{"formula": "amorphous HfO2 surface with an OH density of 6.7 nm⁻²", "case": "reaction O-H* + Hf(NMe2)4 → O-Hf(NMe2)3* + HNMe2 (Hf(NMe2)4 = tetrakis(dimethylamido)hafnium) at a full inhibitor layer of p-toluidine (bound by toluidine + OH* → C7H8N* + H2O; 4.2 per nm²), 1.19 nm² cell", "xc": "HSE06-D3(BJ)//r2SCAN+rVV10", "remark": "not checked against measurements; from a constrained structure, not a true saddle; one patch of a glass that a learned potential made", "apparent activation energy relative to the separated reactants [eV]": 5.46, "activation barrier from the adsorbed state [eV]": 6.17, "increase in TS energy caused by the inhibitor, relative to the uninhibited surface, each at its best site [eV]": 7.51}
{"formula": "W(110) surface covered by half a monolayer of oxygen on triply coordinated sites in a (2×1) pattern", "case": "reaction MoO2Cl2 → MoO2Cl* + Cl*, 1.13 nm² cell", "xc": "RPBE//r2SCAN+rVV10", "remark": "r2SCAN+rVV10 missed its lab check on barriers; a lower path may exist; a structure isn't fully relaxed; other bonds change too", "apparent activation energy relative to the separated reactants [eV]": -0.12}